Simulation summary

Ni₂PtCoSi₅ (P3m1), (112̄0) slab, d_slab = 3.7 Å / hybrid DFT (HSE06) (remark: doubtful: it includes the strain energy of another functional's geometry) / specific surface energy 1.15 J m-2
half-Heusler BiNiHo, (110) slab, d_slab = 4.5 Å / PBEsol+U (remark: doubtful: it includes the strain energy of another functional's geometry) / specific surface energy 0.59 J m-2
Co₂WTi₃ (P4/mmm), (101) slab, d_slab = 11.5 Å / r2SCAN+rVV10 / specific surface energy 3.11 J m-2
SnAg₄Sb (P4/mmm), (110) slab, d_slab = 5.2 Å / hybrid DFT (HSE06) (remark: doubtful: it includes the strain energy of another functional's geometry) / specific surface energy 0.40 J m-2
Sc3ZnGa3Ge2 (P-62m), (10-10) surface, 5.9 Å film / r2SCAN+D3(BJ) / specific surface energy 1.28 J m-2
SnSrLi₂Se₄ (I4̄2m), (100) slab, d_slab = 3.5 Å / hybrid DFT (HSE06) / specific surface energy 0.32 J m-2
AlFeLa₂O₆ (I4/m), (100) slab, d_slab = 5.4 Å / MACE-MPA-0+D3(BJ) (machine-learned potential) (remark: not the ground state) / specific surface energy 1.22 J m-2
CsH2N (P21/m), (110) surface, 9.6 Å film / HSE12s (remark: doubtful: it includes the strain energy of another functional's geometry) / specific surface energy 0.04 J m-2
ZnInScSe₃ (P2₁/m), (010) slab, d_slab = 7.7 Å / N12 (remark: doubtful: it includes the strain energy of another functional's geometry) / specific surface energy 0.31 J m-2
Ag2PdCoF6 (P-1), (110) surface, 6.4 Å film / DFT (r2SCAN) / specific surface energy 0.67 J m-2
BiFePb₂O₆ (C2/m), (010) slab, d_slab = 5.7 Å / DFT (LDA) (remark: not the ground state; doubtful: it includes the strain energy of another functional's geometry) / specific surface energy 0.74 J m-2
Mn2As2O7 (C2/m), (110) surface, 10.4 Å film / BLYP+U (remark: not the ground state; doubtful: it includes the strain energy of another functional's geometry) / specific surface energy 0.22 J m-2
KN₃ (R3̄m), (112̄0) slab, d_slab = 10.3 Å / LAK (remark: doubtful: it includes the strain energy of another functional's geometry) / specific surface energy 0.21 J m-2
La5Ir2Zn5 (C2/m), (100) surface, 5.7 Å film / BLYP (remark: doubtful: it includes the strain energy of another functional's geometry) / specific surface energy 0.89 J m-2
La2AuZnSi2 (P-6m2), (11-20) surface, 8.5 Å film / DFT (r2SCAN) / specific surface energy 1.28 J m-2
Sc₂O (I4₁/amd), (101) slab, d_slab = 11.9 Å / MACE-MPA-0 (machine-learned potential) / specific surface energy 1.33 J m-2
Ga3AlPAs3 (P3m1), (11-20) surface, 9.9 Å film / DFT (r2SCAN) / specific surface energy 0.69 J m-2
CaNi2Cu4 (I4/mmm), (101) surface, 11.3 Å film / vdW-DF-cx (remark: doubtful: it includes the strain energy of another functional's geometry) / specific surface energy 2.10 J m-2
NaRbSe (P4/nmm), (100) slab, d_slab = 12.0 Å / LAK (remark: doubtful: it includes the strain energy of another functional's geometry) / specific surface energy 0.40 J m-2
Al₈CuRh₂ (C2/m), (010) slab, d_slab = 6.8 Å / DFT (PBEsol) / specific surface energy 1.33 J m-2
CaBaF₂ (R3̄m), (112̄0) slab, d_slab = 10.9 Å / DFT (r2SCAN) / specific surface energy 0.46 J m-2
Sr₂As (I4/mmm), (100) slab, d_slab = 11.9 Å / r2SCAN+D4 / specific surface energy 0.53 J m-2
Cu3Au-type Cu₃Pd, (311) slab, d_slab = 6.6 Å / HISS (remark: doubtful: it includes the strain energy of another functional's geometry) / specific surface energy 1.57 J m-2
Ga₂Zn₂Au₇ (Imm2), (010) slab, d_slab = 12.4 Å / DFT (r2SCAN) / specific surface energy 0.60 J m-2